Computed values

AlN, Zn-on-Al substitution adjacent to a Ga-on-Al substitution, charge 0, spin 1/2, about Cs symmetry, nucleus: Al with 4 N at 1.87 to 1.90 Å, 1.9 Å from the atom with the most spin, mean of 2 alike by PBEsol on HSE06 geometries → ²⁷Al C$_{Q}$ 4.27 MHz, Voronoi spin population of the atom 0.001 electrons
corundum (Al$_{2}$O$_{3}$), F-on-O substitution adjacent to a C-on-Al substitution, charge +3, spin 1/2, about C1 symmetry, nucleus: Al with 6 O at 1.83 to 2.00 Å, 1.88 Å from the atom with the most spin by PBEsol on HSE06 geometries (remark: the sign means little, as η is near 1) → ²⁷Al C$_{Q}$ 2.70 MHz